Computed values

According to r²SCAN, hexagonal Ga2S3 (P61) (remark: doubtful: two programs disagree under PBEsol) has a mean distance to the nearest neighbour of 2.247 Å and a shortest distance from Ga to its first shell of neighbours of 2.202 Å. According to r²SCAN, ordered Hg0.6Cd0.4Se (R3m, no. 160) (on the lattice of Hg3Zn2Se5) has a mean distance to the nearest neighbour of 2.584 Å and a mean distance from the Cd site to its 4 nearest neighbours of 2.579 Å. According to HSE, AgGa2LiTe4 (I-4, no. 82) (+3.6% uniaxial strain along [110], other dimensions held) has a mean distance to the nearest neighbour of 2.688 Å, a shortest distance from Li to its first shell of neighbours of 2.792 Å and a longest distance from Li to its first shell of neighbours of 2.831 Å. According to r²SCAN, GeHfIrLi (F-43m, no. 216) (on the lattice of LiHfIrSn) has a mean distance to the nearest neighbour of 2.779 Å and a mean distance from the Ge site to its 8 nearest neighbours of 2.779 Å.